DFT results

Crystal & Space group & Method & Remark & Alloy formation enthalpy from the P$\bar{3}$m1 parent compounds HfSe$_2$ and ZrSe$_2$ [meV/atom] \\
\hline
ZrHf$_3$Se$_8$ & P$\bar{3}$m1, No. 164 & DFT (PBEsol) & doubtful: it includes the strain energy of another functional's geometry & 0.502 \\